Simulation summary

[r2SCAN meta-GGA] O7TaY3 (Cmcm), (010) biaxial strain, ε = -2%: distance from tantalum to the furthest atom in its first coordination sphere = 1.973 Å, ε⊥ (normal to the (010) plane) = 1.417 %
[MACE-MPA-0 (machine-learned potential)] Ca3OZn (Pm-3m): cell volume per atom = 22.8 Å³ per atom
[MACE-MPA-0 (machine-learned potential)] Al3Co4V (P4/mmm) (remark: without LO-TO splitting): highest Γ-point phonon frequency = 368 cm⁻¹
[MACE-MPA-0 (machine-learned potential)] HfZr2TiN4 (Pmmm): cell volume per atom = 11.5 Å³ per atom